r2SCAN ΔSCF run on 4H-SiC, fluorine on the carbon site, 4H polytype, charge -1, on the C site with 4 Si at 1.88 to 1.90 Å, atom: F with 1 Si at 1.63 Å, part of the defect (remark: such values missed their lab check, which had only other elements) finished: core-level F 1s binding-energy shift (relative to F on C's site at charge +1) = -1.88 eV, initial-state part of the F 1s shift (relative to F on C's site at charge +1) = -1.93 eV, final-state (screening) part of the F 1s shift (relative to F on C's site at charge +1) = 0.05 eV
HSE06 ΔSCF on r2SCAN+rVV10 geometries run on hydroxylated m-HfO2(-111) with terminal and bridging OH coverages of 2.3 and 2.3 nm⁻², F atom (in F5Mo; bonded to Mo; one of 2 alike) of the adsorbed product of the step O-H* + MoF6 → O-MoF5* + HF, coverage 0.76 per nm² (remark: not checked against measurements; the product may have lower forms) finished: core-level F 1s binding-energy shift (relative to F bonded to Mo in gaseous MoF6) = -3.42 eV
PBEsol ΔSCF on r2SCAN geometries run on monoclinic ZrO2 [P21/c], F on O's site next to a vacancy of O, charge +1, on the O site with 4 Zr at 2.15 to 2.27 Å and the O site with 3 Zr at 2.05 to 2.16 Å, atom: F with 3 Zr at 2.17 to 2.30 Å and 6 O at 2.50 to 2.80 Å, part of the defect (remark: such values missed their lab check, which had only other elements) finished: core-level F 1s binding-energy shift (relative to F on O's site at charge +1) = -0.08 eV
PBEsol ΔSCF on r2SCAN+rVV10 geometries run on distorted cubic TaN(100) without adsorbates, F atom (in CF2; bonded to C; one of 2 alike) of reacted CF4 (split into CF2 (on Ta) and 2 × F (on Ta)), coverage 0.65 per nm² (remark: not checked against measurements; the thin slab distorts; the surface is metastable, as it has a lower form; the slab is probably too thin, so it may be 0.4 eV off; other products may be lower) finished: core-level F 1s binding-energy shift (relative to F bonded to C in gaseous CF4, after adding the adsorbate-free surface's work function) = -5.05 eV
PBEsol ΔSCF on r2SCAN+rVV10 geometries run on amorphous Al2O3 with a surface fluorine density of 7.2 nm⁻², F atom (bonded to W; one of 3 alike) of intact adsorbed WF6, coverage 0.90 per nm² (remark: not checked against measurements; one small patch, and a learned potential made the glass; the surface is metastable, as it has a lower form; a bond of the surface opens; less sure, as electrons probably drifted into a level that the hole pulls down) finished: core-level F 1s binding-energy shift (relative to F bonded to W in gaseous WF6) = -1.01 eV
PBEsol ΔSCF on r2SCAN+rVV10 geometries run on Mo(110), with half a layer of O in threefold hollows (2×1), F atom (bonded to 3 Mo of the surface) of reacted SF6 (split into F3S (on O) and 3 × F (on Mo)), coverage 0.89 per nm² (remark: not checked against measurements; other products may be lower) finished: core-level F 1s binding-energy shift (relative to F bonded to S in gaseous SF6, after adding the adsorbate-free surface's work function) = -5.03 eV
r2SCAN ΔSCF on r2SCAN+rVV10 geometries run on clean RuAl(110) slab, F atom (in CF; bonded to C) of reacted CF2 (split into CF (on Ru) and F (on Al)), coverage 1.00 per nm² (remark: not checked against measurements; other products may be lower) finished: core-level F 1s binding-energy shift (relative to F bonded to C in gaseous CF2, after adding the adsorbate-free surface's work function) = -4.85 eV, initial-state part of the F 1s shift (relative to F bonded to C in gaseous CF2, after adding the adsorbate-free surface's work function) = -0.87 eV, final-state (screening) part of the F 1s shift (relative to F bonded to C in gaseous CF2, after adding the adsorbate-free surface's work function) = -3.98 eV
r2SCAN ΔSCF on r2SCAN+rVV10 geometries run on β-Si3N4(0001) with 6.0 F and 6.0 NH per nm², F atom (bonded to Si of the surface) of reacted F2 (split into F (on N) and F (on Si)), coverage 0.67 per nm² (remark: not checked against measurements; other products may be lower) finished: core-level F 1s binding-energy shift (relative to F bonded to F in gaseous F2) = -5.33 eV, initial-state part of the F 1s shift (relative to F bonded to F in gaseous F2) = -3.56 eV, final-state (screening) part of the F 1s shift (relative to F bonded to F in gaseous F2) = -1.77 eV
PBEsol ΔSCF on r2SCAN+rVV10 geometries run on adsorbate-free Cu(111), F atom (bonded to Al) of intact adsorbed AlF3, coverage 1.14 per nm² (remark: not checked against measurements) finished: core-level F 1s binding-energy shift (relative to F bonded to Al in gaseous AlF3, after adding the adsorbate-free surface's work function) = -4.04 eV
PBEsol ΔSCF on r2SCAN+rVV10 geometries run on silanol-terminated SiO2 (α-cristobalite, (101) face) with 4.9 single ≡Si–OH sites per nm², F atom (bonded to Sn; one of 2 alike) of intact adsorbed SnF4, coverage 0.61 per nm² (remark: not checked against measurements) finished: core-level F 1s binding-energy shift (relative to F bonded to Sn in gaseous SnF4) = -2.18 eV
r2SCAN ΔSCF on r2SCAN+rVV10 geometries run on CoSi2(111) (bare, Si-Co-Si termination), F atom (bonded to C; one of 3 alike) of intact adsorbed CF3, coverage 0.91 per nm² (remark: not checked against measurements; at best metastable, as a reacted form is lower) finished: core-level F 1s binding-energy shift (relative to F bonded to H in gaseous HF, after adding the adsorbate-free surface's work function) = -2.74 eV, initial-state part of the F 1s shift (relative to F bonded to H in gaseous HF, after adding the adsorbate-free surface's work function) = 1.10 eV, final-state (screening) part of the F 1s shift (relative to F bonded to H in gaseous HF, after adding the adsorbate-free surface's work function) = -3.84 eV
r2SCAN ΔSCF on r2SCAN+rVV10 geometries run on hydroxyl-terminated wurtzite ZnO(0001) with bridging OH at a surface density of 5.6 nm⁻², F atom (in F5W; bonded to W, and to Zn of the surface) of the adsorbed product of the step O-H* + WF6 → O-WF5* + HF, coverage 0.92 per nm² (remark: not checked against measurements; the slab has an unscreened polarization field; the product may have lower forms) finished: core-level F 1s binding-energy shift (relative to F bonded to W in gaseous WF6) = -5.74 eV, initial-state part of the F 1s shift (relative to F bonded to W in gaseous WF6) = -4.31 eV, final-state (screening) part of the F 1s shift (relative to F bonded to W in gaseous WF6) = -1.43 eV
PBEsol ΔSCF on r2SCAN+rVV10 geometries run on Si(111) surface with each outermost Si atom capped by one H atom, F atom (in C5H3F6O2; bonded to C; one of 6 alike) of reacted hexafluoroacetylacetone (enol) (turned into C5H3F6O2 (with H from the slab, on Si)), coverage 0.87 per nm² (remark: not checked against measurements; other products may be lower) finished: core-level F 1s binding-energy shift (relative to F bonded to C in gaseous Hhfac, 1.34 Å from its heavy neighbour) = -1.73 eV
RPBE ΔSCF on r2SCAN+rVV10 geometries run on bare TiSi2 (001) substrate (C54 phase), F atom (bonded to C; F-C 1.35 Å; one of 2 alike) of intact adsorbed hexafluorobutadiene, coverage 0.64 per nm² (remark: not checked against measurements; the thin slab distorts; the surface is metastable, as it has a lower form; at best metastable, as a reacted form is lower) finished: core-level F 1s binding-energy shift (relative to F bonded to C in gaseous C4F6, 1.31 Å from its heavy neighbour, after adding the adsorbate-free surface's work function) = -3.80 eV
r2SCAN ΔSCF run on c-In2O3, complex of tin on the indium site and interstitial fluorine, charge 0, on the In site with 6 O at 2.18 Å, atom: F with 4 In at 2.20 to 2.52 Å and 6 O at 2.44 to 2.61 Å, part of the defect (remark: such values missed their lab check, which had only other elements) finished: core-level F 1s binding-energy shift (relative to F on O's site at charge +1) = -1.79 eV, initial-state part of the F 1s shift (relative to F on O's site at charge +1) = -1.96 eV, final-state (screening) part of the F 1s shift (relative to F on O's site at charge +1) = 0.17 eV
RPBE ΔSCF on r2SCAN+rVV10 geometries run on TiN(111) with a complete O monolayer at the would-be N positions and 1/3 ML of H bound to O, F atom (bonded to Ti of the surface; one of 2 alike) of reacted SF6 (split into F4S (with no bond to the surface) and 2 × F (on Ti)), coverage 1.08 per nm² (remark: not checked against measurements; an idealized termination; other products may be lower) finished: core-level F 1s binding-energy shift (relative to F bonded to S in gaseous SF6, after adding the adsorbate-free surface's work function) = -6.62 eV
r2SCAN ΔSCF on r2SCAN+rVV10 geometries run on NH2/NH3-terminated AlN(0001) (3:1, one adsorbate on each top Al atom), F atom (in C4HF5; bonded to C; F-C 1.32 Å; one of 2 alike) of reacted hexafluorobutadiene (split into C4HF5 (with H from the slab, on N) and F (with no bond to the surface)), coverage 1.00 per nm² (remark: not checked against measurements; the slab has an unscreened polarization field; other products may be lower) finished: core-level F 1s binding-energy shift (relative to F bonded to C in gaseous C4F6, 1.31 Å from its heavy neighbour) = -2.84 eV, initial-state part of the F 1s shift (relative to F bonded to C in gaseous C4F6, 1.31 Å from its heavy neighbour) = -1.91 eV, final-state (screening) part of the F 1s shift (relative to F bonded to C in gaseous C4F6, 1.31 Å from its heavy neighbour) = -0.93 eV
r2SCAN ΔSCF on r2SCAN+rVV10 geometries run on bare (010) surface of NiSi (space group Pnma, b < a and b < c), F atom (in CF2; bonded to C; one of 2 alike) of reacted CF3 (split into CF2 (on Si) and F (on Si)), coverage 0.89 per nm² (remark: not checked against measurements; the thin slab distorts; the surface is metastable, as it has a lower form; other products may be lower) finished: core-level F 1s binding-energy shift (relative to F bonded to H in gaseous HF, after adding the adsorbate-free surface's work function) = -3.69 eV, initial-state part of the F 1s shift (relative to F bonded to H in gaseous HF, after adding the adsorbate-free surface's work function) = 0.74 eV, final-state (screening) part of the F 1s shift (relative to F bonded to H in gaseous HF, after adding the adsorbate-free surface's work function) = -4.43 eV
r2SCAN ΔSCF on r2SCAN+rVV10 geometries run on Ru(0001)-(2×2) with 0.25 ML of O in hcp sites, F atom (bonded to Ru of the surface; one of 2 alike) of reacted SF6 (split into F3S (with no bond to the surface) and 3 × F (on Ru)), coverage 0.99 per nm² (remark: not checked against measurements; other products may be lower) finished: core-level F 1s binding-energy shift (relative to F bonded to S in gaseous SF6, after adding the adsorbate-free surface's work function) = -6.67 eV, initial-state part of the F 1s shift (relative to F bonded to S in gaseous SF6, after adding the adsorbate-free surface's work function) = -2.58 eV, final-state (screening) part of the F 1s shift (relative to F bonded to S in gaseous SF6, after adding the adsorbate-free surface's work function) = -4.09 eV
r2SCAN ΔSCF on r2SCAN+rVV10 geometries run on am-InGaZnO4 with a surface OH concentration of 6.9 per nm², F atom (bonded to Ga and Zn of the surface) of reacted F2 (split into F (on Ga and Zn) and F (on Ga)), coverage 0.86 per nm² (remark: not checked against measurements; one small patch, and a learned potential made the glass; the surface is metastable, as it has a lower form; other products may be lower) finished: core-level F 1s binding-energy shift (relative to F bonded to F in gaseous F2) = -8.09 eV, initial-state part of the F 1s shift (relative to F bonded to F in gaseous F2) = -5.09 eV, final-state (screening) part of the F 1s shift (relative to F bonded to F in gaseous F2) = -3.00 eV
RPBE ΔSCF on r2SCAN+rVV10 geometries run on adsorbate-free Co(0001), F atom (in F4S; bonded to S; F-S 1.62 Å) of reacted SF6 (split into F4S (on Co) and 2 × F (on Co)), coverage 1.19 per nm² (remark: not checked against measurements; other products may be lower) finished: core-level F 1s binding-energy shift (relative to F bonded to S in gaseous SF6, after adding the adsorbate-free surface's work function) = -3.36 eV
PBEsol ΔSCF on r2SCAN+rVV10 geometries run on clean MgO(100) slab, F atom (bonded to Mg of the surface) of reacted CF2 (split into CO (with O from the slab, on Mg) and 2 × F (on Mg)), coverage 0.71 per nm² (remark: not checked against measurements; other products may be lower) finished: core-level F 1s binding-energy shift (relative to F bonded to C in gaseous CF2) = -8.52 eV
RPBE ΔSCF on r2SCAN+rVV10 geometries run on bare Ir(111), F atom (bonded to Ir of the surface; one of 2 alike) of the adsorbed product of the step WF5* → WF4* + F* (earlier: WF6 dissociates at its bond to F), coverage 0.98 per nm² (remark: not checked against measurements; the product may have lower forms) finished: core-level F 1s binding-energy shift (relative to F bonded to W in gaseous WF6, after adding the adsorbate-free surface's work function) = -5.96 eV
r2SCAN ΔSCF run on sinoite (Si2N2O), complex of fluorine on the oxygen site and an oxygen-on-nitrogen antisite, charge 0, atom: F with 1 Si at 1.64 Å, part of the defect (remark: such values missed their lab check, which had only other elements) finished: core-level F 1s binding-energy shift (relative to F on O's site at charge +1) = -3.73 eV, initial-state part of the F 1s shift (relative to F on O's site at charge +1) = -3.63 eV, final-state (screening) part of the F 1s shift (relative to F on O's site at charge +1) = -0.10 eV